Calculated properties

Calculations on a bilayer of WSiGeN4 (N-Ge-N-W-N-Si-N from the bottom) on MoSi2N4 in AbBcBbA AcCbCcA stacking (sites lettered from the bottom, anions in capitals, strained to a common lattice) with rev-vdW-DF2 (remark: not checked against measurements) yield an energy relative to AbBcBbA BaAcAaB stacking of 72.00 meV per unit cell, an interlayer spacing between the facing atomic planes of 3.424 Å and an electrostatic potential step (vacuum above minus below) of 541.3 mV.
With r2SCAN on HSE06 geometries, we obtain for Ge on Y's site in cubic Y2O3 (Ia-3) (charge 0, spin 1/2, on the Y site with 6 O at a mean 2.28 Å, about C3 symmetry, nucleus: Y with 6 O at 2.18 to 2.36 Å, 4.22 Å from the atom with the most spin, mean of 3 alike) (remark: this charge is never the stable one) a net spin on the atom (in its Voronoi cell) of 0.001 electrons.
Calculations on SiH3N(CH3)2 adsorbed on Si-terminated Mo3Si(110) precovered with 5.9 I per nm² (1.35 nm² cell) with r2SCAN+rVV10//rev-vdW-DF2 (remark: a rough estimate, and no saddle; the path's top lies elsewhere) yield an energy to press the molecule through the layer, relative to the gas of 1.00 eV.
With r2SCAN meta-GGA, we obtain for a Zn atom (bonded to 4 O; 3.76 Å from the defect) at an O vacancy holding two H (charge 0; as two H on metals; the missing O was bonded to 2 In and 2 Zn; nearest metals Zn at 2.1 Å, Zn at 2.1 Å, In at 2.2 Å, In at 2.8 Å and Zn at 3.2 Å) in amorphous InZnO_x (In/Zn = 1/5) (remark: such values missed their lab check; a learned potential made the glass) a quadrupole coupling C_Q of ⁶⁷Zn of 25.0 MHz and a field-gradient asymmetry η of 0.16.
With HISS, we obtain for silver incorporated on the magnesium sublattice (Ag_{Mg}) in rock-salt magnesium monoxide (net spin 2 μB at charge +1 and 1 μB at charge 0) a mass-weighted displacement ΔQ between the charge states (+1/0) of 1.36 amu^½ Å and a largest displacement of an atom between the charge states (+1/0) of 0.17 Å.
Calculations on cobalt incorporated on the gallium sublattice (Co_{Ga}) in indium gallium zinc oxide (InGaZnO4) (P2/m, No. 10) (Ga and Zn ordered in rows, charge -1, spin 3/2, about Cs symmetry, nucleus: O with 2 Zn at 1.94 Å, 1 Co at 2.00 Å and 1 Ga at 2.01 Å, 2.0 Å from the atom with the most spin) with HSE06 hybrid DFT yield an isotropic ¹⁷O hyperfine coupling a of -12.8 MHz, an axial ¹⁷O hyperfine coupling b (A∥ = a + 2b) of -2.44 MHz, a quadrupole coupling eQVzz/h of ¹⁷O of 0.73 MHz, a field-gradient asymmetry η of 0.45, a net spin on the atom (in its Voronoi cell) of 0.054 electrons and a net s spin on the atom (in its PAW sphere) of 0.004 electrons.
Calculations on the aqueous half-reaction [GeCl2(OH)2(H2O)] + 2 H⁺ + 2 e⁻ ⇌ [GeCl2(H2O)] + 2 H2O with DLPNO-CCSD(T)/CBS//B3LYP-D4 plus ωB97M-V/SMD solvation with no outer waters (remark: the same calculation in ωB97M-V/SMD missed its lab check; the method's mean absolute error on like measurements is 0.29 V) yield a standard reduction potential vs SHE of 0.12 V.
Calculations on SiHCl3/CoSi2(111) (Si termination, CH2CHCH2 precoverage 6.3 nm⁻²) (1.12 nm² cell) with rev-vdW-DF2 (remark: the surface itself rearranges; the search may have missed a lower arrangement of the layer) yield a longest Cl-Si bond length within the adsorbate of 2.05 Å and a Si-H bond length within the adsorbate of 1.47 Å.
Calculations on the reactant complex of the gas-phase addition Nb((CH3)3CN)(N(CH3)2)3 + CH3OH → Nb((CH3)3CNH)(N(CH3)2)3(CH3O) (singlet) with ωB97M-V//ωB97X-D3(BJ) (remark: not checked against measurements) yield an enthalpy at 298 K relative to the separated reactants of -27.9 kJ/mol.
Calculations on a C atom (in C2H5Zn; bonded to 3 H and C) of reacted ZnEt2 (split into C2H5Zn (on Ru) and C2H5 (on Ru)) on (0001) face of ruthenium with 25% of its hcp hollows filled by oxygen in a 2×2 superstructure (coverage 0.57 per nm²) with r2SCAN+rVV10 (remark: other products may be lower) yield a shortest bond length C-H of 1.09 Å, a longest bond length C-H of 1.10 Å, a bond length C-C of 1.53 Å and a height above the adsorbate-free surface's top heavy atom of 2.8 Å.
With r2SCAN ΔSCF on r2SCAN+rVV10 geometries, we obtain for a C atom (in C7H19N2Sn; bonded to H, 2 C and Sn) of the adsorbed product of the step O-H* + Sn(iPr)(NMe2)3 → O-Sn(iPr)(NMe2)2* + HNMe2 on hydroxylated wurtzite ZnO(0001) (5.6 bridging OH/nm²) (coverage 0.92 per nm²) (remark: not checked against measurements; the slab has an unscreened polarization field; the product may have lower forms) a core-level C 1s binding-energy shift (relative to C bonded to H, 2 C and Sn in gaseous Sn(iPr)(NMe2)3) of -1.80 eV, an initial-state part of the C 1s shift (relative to C bonded to H, 2 C and Sn in gaseous Sn(iPr)(NMe2)3) of -0.77 eV and a final-state (screening) part of the C 1s shift (relative to C bonded to H, 2 C and Sn in gaseous Sn(iPr)(NMe2)3) of -1.03 eV.
Calculations on the reaction of Si(OH)3-Si(OH)3 with H2O in water breaking the Si-Si bond (Si cluster model) (3 further explicit waters, in pure water, associative path) with r2SCAN-D4/SMD//B3LYP-D4 (remark: this method missed its lab check; in ωB97M-V/SMD it lies below a neighboring minimum, so is no barrier from that side) yield a Gibbs energy of the first transition state relative to the separated reactants (Si-O forms and 2 H transfers, 25 °C) of 66.0 kJ/mol.